Rb3CoAg2H9 in R-3m / DFT (r2SCAN) / H 1s electron count per atom (filled states) 1.4 / H 1s-band center vs. E_F (occupied states) -3.52 eV
RbTiIBr4 in C2/m / r2SCAN+rVV10 / average Bader volume of Rb 29.9 Å3 / average Bader volume of Ti 10.1 Å3 / average Bader volume of I 51.1 Å3 / average Bader volume of Br 39.3 Å3
YCuSe2 in P1 / r2SCAN shifted to the HSE06 gap / theoretical onset–gap separation (E_onset − E_gap) 0.66 eV / direct absorption edge (α = 10 μm⁻¹) 2.70 eV / α_dir(589 nm) 0.48 per μm / ideal PCE at 0.5 μm absorber thickness (direct transitions only) 13.2 %
Ca6In5Sn in Cmmm / DFT (r2SCAN) / L* (CIELAB colour) 82 / CIELAB red-green coordinate a* 6 / CIE b* 5 / CIELAB chroma C* 8